{"formula": "AuCu2Sn", "sg": "P-6m2", "xc": "DFT-PBE", "remark": "doubtful: it includes the strain energy of another functional's geometry", "formation energy [eV/atom]": 0.08}
{"formula": "ordered CuAlS1.5Se0.5", "sg": "C2", "xc": "DFT-PBEsol", "formation energy [eV/atom]": -0.78}
{"formula": "Pb2SiC", "sg": "R3m", "xc": "DFT (LDA)", "formation energy [eV/atom]": 0.84}
{"formula": "Ge2Si4C", "sg": "Cm", "xc": "DFT-r2SCAN", "remark": "doubtful: it includes the strain energy of another functional's geometry", "formation energy [eV/atom]": 0.20}
{"formula": "TaRuCN", "sg": "P4/mmm", "xc": "DFT-r2SCAN", "formation energy [eV/atom]": -0.12}
{"formula": "Sr2ZrSnO6", "sg": "P4/mmm", "xc": "DFT-r2SCAN", "remark": "doubtful: it includes the strain energy of another functional's geometry", "formation energy [eV/atom]": -3.07}
{"formula": "InGaSbP", "sg": "R3m", "xc": "DFT-r2SCAN", "remark": "doubtful", "formation energy [eV/atom]": -0.21}
{"formula": "TiSi", "sg": "F-43m", "xc": "PET-MAD-S 1.6 (machine-learned potential)", "formation energy [eV/atom]": 0.68, "experimental value": "TiSi (orthorhombic, Pnma): formation enthalpy = -39.2 kcal/mol"}
{"formula": "ordered SbCl1.5Br1.5", "sg": "Pm", "xc": "PBE+D3(BJ)", "formation energy [eV/atom]": -0.85}
{"formula": "L21 NbFe2Al", "xc": "DFT-PBE", "formation energy [eV/atom]": -0.40}
{"formula": "ReO3", "sg": "P6322", "xc": "DFT-PBEsol", "formation energy [eV/atom]": -1.63, "experimental value": "ReO3 (Pm-3m): formation enthalpy = -605 kJ/mol (298 K)"}
{"formula": "Mn2CuAgIn8", "sg": "P422", "xc": "MACE-MPA-0 (machine-learned potential)", "formation energy [eV/atom]": 0.05}